{"compound": "tetragonal Ca2Pd5Cu2Ge", "space_group": "P4/mbm, no. 127", "method": "r²SCAN", "real part ε1 of the complex permittivity for 633 nm light": -2.2, "ε2 at 633 nm": 21}
{"compound": "cubic NiRuAs", "space_group": "F-43m, no. 216", "method": "r²SCAN", "real part ε1 of the complex permittivity for 633 nm light": -4.3, "ε2 at 633 nm": 17}
{"compound": "orthorhombic YMg3Ga2", "space_group": "Immm, no. 71", "method": "r²SCAN", "real part ε1 of the complex permittivity for 633 nm light": -1.2, "ε2 at 633 nm": 28}
{"compound": "orthorhombic Sr6PdAu5", "space_group": "Cmmm, no. 65", "method": "r²SCAN", "real part ε1 of the complex permittivity for 633 nm light": -1.8, "ε2 at 633 nm": 9.6}